Computed values

| compound | method | remark | upper bound on log10(k∞/s⁻¹) at 200 °C | upper bound on log10(k∞/s⁻¹) at 300 °C | upper bound on log10(k∞/s⁻¹) at 400 °C |
|---|---|---|---|---|---|
| gas-phase reaction AlMe2(OtBu) → AlMe2 + OtBu | a collision-limit estimate on CCSD(T)//PBE0-D3(BJ) | not checked against measurements | -36.2 | -26.5 | -19.7 |
| gas-phase reaction AsMe2(nPr) → AsMe2 + nPr | a collision-limit estimate on PBE0-D3(BJ) | not checked against measurements | -8.2 | -3.4 | 0.1 |
| gas-phase reaction Cd(OH)2 → Cd(OH) + OH | a collision-limit estimate on ωB97M-V//PBE0-D3(BJ) | not checked against measurements | -20.6 | -14.0 | -9.3 |
| gas-phase reaction GaCl2(NHtBu) → GaCl2 + NHtBu | a collision-limit estimate on ωB97M(2)//PBE0-D3(BJ) | not checked against measurements | -19.0 | -12.3 | -7.6 |